First-principles data

compound & symmetry & system & method & remark & result \\
\hline
reaction of HCl with In(OH)F(H$_2$O)–OIn(OH)$_2$(H$_2$O) (model compound for In$_2$O$_3$) that cleaves the In–O linkage in aqueous solution & - & 3 further explicit waters, etchant at 1 mol/L, its parts already together, a path on which the metal first binds the new group & r²SCAN-D4/SMD//B3LYP-D4 & this method missed its lab check; the metal has fewer neighbors than in many solids, so may react far more easily than its film; the metal may hold too few waters; ωB97M-V's barriers on metals are below measured ones; forms with a further bridge, which can be much lower, were left out & free energy of activation ΔG$_{act}$ (25 °C, max. rise from reactants or any prior minimum) 44.7 kJ/mol; log10 of the pseudo-first-order Eyring rate constant per bond in s⁻¹ at 25 °C and 1 mol/L preassociated etchant 5.0 \\
amorphous Al2O3 with 7.2 OH per nm² & - & Cl atom (bonded to Al; accepting an H bond from O; one of 3 alike) of intact adsorbed AlCl3, coverage 0.90 per nm² & PBEsol ΔSCF on r²SCAN+rVV10 geometries & not checked against measurements; one small patch, and a learned potential made the glass; the surface is metastable, as it has a lower form; a bond of the surface opens & Cl 2p3/2 core-level shift (CLS) from the line of Cl bound to Al in gas-phase AlCl$_3$ -2.22 eV \\
Ca$_2$In & No. 62 & r2SCAN structure, axes b < a < c & r²SCAN + SOC + Boltzmann transport with a constant relaxation time & the same calculation in r2SCAN missed its lab check on Hall coefficients for a constant mean free path & normal Hall coefficient at 295 K (low field along a, negative for n-type conduction) -1.86 ×10⁻¹⁰ m³/C; initial slope dρ_H/dB of the ordinary Hall resistivity for B ∥ b at 295 K (negative if electron-like) -8.50 ×10⁻¹⁰ m³/C; initial slope dρ_H/dB of the ordinary Hall resistivity at 295 K for B ∥ c (negative if electron-like) -8.56 ×10⁻¹⁰ m³/C; direction-averaged initial slope dρ_H/dB of the ordinary Hall resistivity at 295 K (negative if electron-like) -6.31 ×10⁻¹⁰ m³/C \\
Mo thermal ALD on Mo(321) with MoCl$_5$ as the precursor and Si$_2$H$_6$ as the co-reactant & - & doses: 10 Pa for 2 s then 100 Pa for 10 s, with 5 s purges & a mean-field microkinetic model on rev-vdW-DF2 (worse than guessing on published processes) & this model missed its lab check; every site acts as a step edge in the model; some by-products' volatility is assumed; by-products leave only because the model's crowding weakens their binding; self-limited growth & net Mo atom uptake per ALD cycle at 200 °C 0.24 atoms/nm²; net Mo atom uptake per ALD cycle at 300 °C 4.2 atoms/nm²; net Mo atom uptake per ALD cycle at 400 °C 5.7 atoms/nm² \\
AlH(CH$_3$)$_2$Cl* + Rh(CO)$_2$* → Al(CH$_3$)$_2$Cl* + RhH(CO)$_2$* on RhAl(110) (Al/Rh termination) & - & - & harmonic transition-state theory on r²SCAN+rVV10//rev-vdW-DF2 & the same calculation in rev-vdW-DF2 missed its lab check on barriers; the saddle has no imaginary mode on a rigid slab; the barrier may be far too high, as the path may not begin at the reactant's lowest pose & 300 °C reverse rate constant per site at unit coverages, log10(k/s⁻¹) 7.8 \\
gaseous RhOF2 & - & name: difluorooxorhodium & ωB97M-V//ωB97X-D3(BJ) & - & contribution of rhodium 4d atomic orbitals to the molecular orbital that loses an electron on vertical ionization 72 %; contribution of fluorine 2p atomic orbitals to the molecular orbital that loses an electron on vertical ionization 16 %; contribution of rhodium 5s atomic orbitals to the molecular orbital that loses an electron on vertical ionization 8 %; r.m.s. radius of the orbital that loses an electron on vertical ionisation 1.2 Å \\
a (110) superlattice of perovskite SrTiO3 and BaZrO3 & - & 2 and 2 cation planes in turn, stress-free, space group P2, pseudocubic axes a ≤ b & DFT-PBEsol & not checked against measurements; omits the quantum motion that keeps real SrTiO3 non-polar & mean Ti polar displacement along the a axis 0.000 Å; average polar displacement of Ti along b 0.000 Å; average c-axis polar displacement of titanium atoms 0.195 Å \\
the gas-phase reaction SiMe3(NHiPr) → SiHMe3 + HN=CMe2 & - & - & PBE0-D3(BJ) & - & magnitude of the imaginary frequency at the transition state 654 1/cm; breaking C-H bond length in the transition state 1.475 Å; breaking Si-N bond length in the transition state 2.169 Å; internuclear distance of the partially formed Si-H bond in the activated complex 1.629 Å \\
polar orthorhombic (Pca21) HfO2 with Eu on 6.25% of the cation sites and compensating vacancies on 1.56% of the O sites & - & stress-free, one quasi-random Hf30Eu2O63 cell, single domain, axis 1 the long one and 3 along the polarization as counted from fluorite & DFT-HSE06 & not checked against measurements & piezoelectric modulus e$_{33}$ -1.30 C m⁻²; piezoelectric modulus e$_{31}$ -1.74 C m⁻²; piezoelectric modulus e$_{32}$ -1.41 C m⁻²; piezoelectric modulus e$_{15}$ -0.30 C m⁻²; piezoelectric modulus e$_{24}$ 0.50 C m⁻² \\
CuAl2 & I4/mcm & Br migration by the interstitial mechanism & DFT-r2SCAN & not checked against measurements; the small cell strains the interstitial, raising its energy; the small cell strains the saddle, raising its energy; the whole cell distorts at a saddle, so it may depend much on the cell's size; one hop wasn't confirmed by a DFT saddle, so a barrier may be higher & migration energy for three-dimensional diffusion excluding zero-point energy 2.05 eV; ZPE-corrected migration barrier for 3D diffusion 2.04 eV \\
the gas-phase dissociation SiHCl2Br⁺ → SiHCl2 + Br⁺ & - & - & ωB97M-V//ωB97X-D3(BJ) & not checked against measurements & dissociation energy D_0 4.95 eV \\
reaction Ru(dmbd)(CO)3* → Ru(dmbd)(CO)2* + CO* on Ru(10-15) & - & dmbd: 2,3-dimethylbutadiene & rev-vdW-DF2 & this method puts whole depositions too far uphill; a bond is so stretched that an adsorbate may be little more than its pieces & energy of reaction with all species adsorbed separately -1.85 eV \\
an isolated pair of neutral He and Sc atoms & - & lowest electronic state found, spin-unrestricted & scalar-relativistic r²SCAN & - & ⟨S²⟩ at 0.6 Å 3.75; ⟨S²⟩ at 0.7 Å 3.75; ⟨S²⟩ at 0.8 Å 0.77; ⟨S²⟩ at 0.9 Å 0.77; ⟨S²⟩ at 1 Å 0.81; ⟨S²⟩ at 1.1 Å 0.89 \\
fully passivated Si(100)-2×1 with one NH$_2$ on each dimer atom along one side of the row and one H on each along the other & - & band of the bend of SiH bonded to three Si (4 modes per cell) at the reacting site before the step N-H* + MoO2Cl2 → N-MoO2Cl* + HCl, 1.2 nm² cell & DFT-PBEsol & - & harmonic band position averaged over modes with intensities as weights 582 1/cm \\
gaseous RuF4⁺ & - & doublet, cation of: ruthenium tetrafluoride & B2GP-PLYP-D3(BJ)//ωB97X-D3(BJ) & a ground state's spin is unsure & quartet–doublet electronic energy gap (E$_Q$ − E$_D$) 0.13 eV \\
4H-SiC & - & fluorine substitutional on carbon, 4H polytype, charge +2, spin 1/2, on the quasi-cubic site of C, about Cs symmetry & r²SCAN on HSE06 geometries & this charge is never the stable one & summed spin population Σρ(C) 0.18 electrons; summed spin population Σρ(F) 0.12 electrons; summed spin population Σρ(Si) 0.70 electrons \\
TaB$_2$ & No. 191 & aluminum substitutional on boron & DFT-r2SCAN & not checked against measurements; the ideal crystal is unstable in this method & defect formation energy of dissolved Al, chemical potentials fixed by bulk Al and bulk B 4.03 eV \\
amorphous In-Ga-Zn oxide (In:Ga:Zn = 1:1:2) & - & O atom (bonded to 3 In and 1 Zn; 2.99 Å from the defect) at an O vacancy holding one H (charge +1; as H on metal; the missing O was bonded to 3 In and 1 Zn; nearest metals Zn at 1.9 Å, In at 2.2 Å, In at 2.3 Å, In at 2.7 Å and Zn at 3.6 Å) & DFT-r2SCAN & not checked against measurements; a learned potential made the glass; includes a lasting rearrangement of the glass; without the cell's charged background, about 0.2 eV higher per unit of positive charge; with the core hole its sign may differ & initial-state chemical shift of the O 1s binding energy from its mean in the defect-free film 0.56 eV; initial-state O 1s core-level binding energy shift relative to the same atom in the defect-free structure 0.23 eV \\
silyl-transfer reaction AlF$_3$ + Si$_2$H$_6$ → Al(SiH$_3$)F$_2$ + SiH$_3$F in the gas phase & - & - & transition-state theory with Eckart tunneling on r²SCAN-D4//ωB97X-D3(BJ) & not checked against measurements & log10 k at 100 °C (high-pressure limit, k in cm³ molecule⁻¹ s⁻¹) -22.9; log10 k at 200 °C (high-pressure limit, k in cm³ molecule⁻¹ s⁻¹) -21.0; log10 k at 300 °C (high-pressure limit, k in cm³ molecule⁻¹ s⁻¹) -19.7; log10 k at 400 °C (high-pressure limit, k in cm³ molecule⁻¹ s⁻¹) -18.8 \\
dissociation of gaseous Ti(SH)$_4$ into Ti(SH)$_3$ and SH & - & - & r²SCAN-D4//ωB97X-D3(BJ) & not checked against measurements & bond dissociation energy at 0 K 3.25 eV \\
amorphous Ta2O5 with 4.7 OH per nm² & - & reaction Ru(tmm)(CO)3 → Ru(tmm)(CO)2* + CO (Ru(tmm)(CO)3 = tricarbonyl(trimethylenemethane)ruthenium) at a full inhibitor layer of (dimethylamino)trimethylsilane (bound by SiMe3(NMe2) + H* → SiC3H9* + C2H7N; 3.9 per nm²), 1.27 nm² cell, gas at 10 Pa & transition-state theory on HSE06-D3(BJ)//r²SCAN+rVV10 & not checked against measurements; from a constrained structure, not a true saddle; one patch of a glass that a learned potential made; the final products' energy is unknown; the slab has a lower form; with estimated vibrations & base-10 logarithm of the per-site net rate in s⁻¹ at 150 °C, assuming no competing reactions -68.3; base-10 logarithm of the per-site net rate in s⁻¹ at 250 °C, assuming no competing reactions -55.4; base-10 logarithm of the per-site net rate in s⁻¹ at 350 °C, assuming no competing reactions -46.7 \\
Sc3P2 & Pnma & - & rev-vdW-DF2 & - & top of the phonon spectrum, neglecting LO/TO splitting 352 1/cm; zero-point vibrational energy 0.043 eV per atom; vibrational entropy S$_{vib}$(298 K), per mol f.u. 126.7 J/(mol K) \\
pristine GaAs (110) facet & - & C atom (bonded to 3 H and O) of intact adsorbed MeOH, coverage 0.74 per nm² & r²SCAN on r²SCAN+rVV10 geometries & - & net Bader charge of the carbon atom in the ground state 0.37 e \\
tetragonal P42/nmc HfO$_2$ with Sr substituting 3.12% of the cation sites and charge-compensating vacancies on 1.56% of the O sites & - & clamped to the polar phase's (111) plane at +3% biaxial strain, in its own lowest orientation, one quasi-random Hf31SrO63 cell & r²SCAN+rVV10 & the tetragonal cell is distorted, and is tetragonal only on average & average AIM (Bader) charge of Sr 1.61 e; average AIM (Bader) charge of Hf 2.73 e; average AIM (Bader) charge of O -1.37 e \\
cleavage of the Ge–H bond in the SiGe cluster model Ge(GeH$_3$)$_2$(SiH$_3$)-H by aqueous F⁻ & - & 3 further explicit waters, etchant at 1 mol/L, direct path with no adduct & LC-ωPBE-D3(BJ)/SMD//B3LYP-D4 & this method missed its lab check & ΔG(separated reactants → reactant complex) at 25 °C 33.9 kJ/mol; ΔG$_{TS}$ relative to the free reactants at 25 °C (Ge–F formed, Ge–H broken, H transferred) 182.0 kJ/mol; relative Gibbs energy of the post-reaction complex (25 °C, separated reactants as zero) 78.5 kJ/mol \\
α-cristobalite SiO2(101) with 4.9 single silanols per nm² & - & reaction O-H* + SiH4 → O-SiH3* + H2 (first ligand exchange), 1.63 nm² cell & ωB97M-V//r²SCAN+rVV10 & r2SCAN+rVV10 missed its lab check on barriers & activation energy from the adsorbed state 1.76 eV; transition-state energy relative to the separated reactants 1.52 eV; reverse activation barrier measured from the adsorbed final state 2.46 eV; overall activation energy, largest rise from any state to a later one, with desorption included 1.76 eV \\
N_O in amorphous In-Zn oxide (In:Zn = 2:1) & - & at an O site originally bonded to In at 2.04 Å, In at 2.05 Å, In at 2.11 Å & DD-PBE0 & a learned potential made the glass; not checked against measurements, and a related check on crystals missed; a single hole may be bound too weakly; one site in one model; includes a lasting rearrangement of the glass & donor ionization energy (+1/0) 0.97 eV; (+1/0) defect level above the top of the valence band 1.57 eV \\
Hf$_{0.5}$Zr$_{0.5}$O$_2$:Te (6.25 cat%) in the monoclinic P21/c phase & - & stress-free, one quasi-random Hf15Zr15Te2O64 cell & DFT-r2SCAN & - & ⟨ε^S⟩, static relative permittivity 19.9; lowest eigenvalue of the clamped static dielectric tensor 16.9; middle principal static relative permittivity at fixed strain 21.0; highest principal static relative permittivity at constant strain 21.7 \\
Si vacancy near the interface of SiO2 on the polar faces of 4H-SiC (model 4) & - & 3.8 Å into the 4H-SiC from interface 2, the C face, (000-1), of 4H-SiC against SiO2, at a site bonded to 4 C & DFT-HSE06 & one site in one model & total spin magnetization in charge state -2 2 μB; d$_{min}$(C–C) across the vacancy, q = -2 3.32 Å; peak single-atom spin from Hirshfeld population analysis, on C, in the -2 charge state 0.55 μB \\
bare Rh(111) & - & reaction OH* → O* + H* (ligand's decomposition on a metal; following H2O → OH* + H), 0.99 nm² cell & transition-state theory on rev-vdW-DF2//r²SCAN+rVV10 & its electronic state is in doubt; r2SCAN+rVV10's magnetism here may be an artefact & lg(k/s⁻¹) at 100 °C 1.7; lg(k/s⁻¹) at 200 °C 4.1; lg(k/s⁻¹) at 300 °C 5.7; lg(k/s⁻¹) at 400 °C 6.9 \\
amorphous In-Ga-Zn oxide (In:Ga:Zn = 2:2:1) & - & O atom (bonded to 1 In, 1 Ga and 1 Zn; 3.74 Å from the defect) at interstitial H (charge -1; as a hydroxyl; nearest metals Ga at 2.4 Å, In at 2.4 Å, Zn at 2.5 Å, Zn at 2.7 Å and In at 3.1 Å) & HSE06 on r²SCAN geometries & such values missed their lab check; a learned potential made the glass; metals trap two of the electrons, and in HSE06 such forms are almost never as stable as charge +1; includes a lasting rearrangement of the glass & ¹⁷O quadrupole coupling constant (C_Q) 6.12 MHz \\
a shorted capacitor of tetragonal (P4mm) BaTiO3 (001) between Ag(001) electrodes & - & 16 cation planes thick, ending in TiO2 below and BaO above, fcc Ag strained to fit the film, abrupt single-domain model, polarized toward the top interface & PBEsol on r²SCAN+rVV10 geometries & not checked against measurements; carriers spilled into the film in r2SCAN+rVV10, so barriers and fields reflect a pinned band edge, not the interface & E$_⊥$ in the film (normal to the film plane, negative if opposing P) 0.0 MV/cm \\